r2SCAN predicts that YSc₅In₂N₈ (R3m, No. 160) (uniaxial [112̄0] strain of +1.5%) (remark: doubtful) has an electron effective mass m* of 0.53 m_0. optB88-vdW gives MgIn₂HfO₆ (P3̄m1, No. 164) an electron effective mass m* of 0.31 m_0. rev-vdW-DF2 predicts that ordered Sn₀.₅Ge₀.₅Se (Pmc2₁, No. 26) (uniaxial [100] strain of -2%) has an electron effective mass m* of 0.25 m_0. PBE predicts that Sr2HfTiO6 (Fm-3m) (+2.4% biaxial strain in the (111) plane, other dimensions held) has an electron effective mass m* of 0.68 m_0.